DFT results

| crystal | system | functional | remark | isotropic component of the tin-119 hyperfine tensor [MHz] | anisotropic ¹¹⁹Sn hyperfine coupling constant b (A∥ = a + 2b) [MHz] |
|---|---|---|---|---|---|
| rutile SnO₂ | Sc replacing Sn, charge +1, spin 1, about C2v symmetry, nucleus: Sn with 6 O at 2.06 to 2.08 Å, 3.61 Å from the atom with the most spin, mean of 4 alike | DD-PBE0 on HSE06 geometries | the isotropic part lacks core polarization | 11.8 | -0.64 |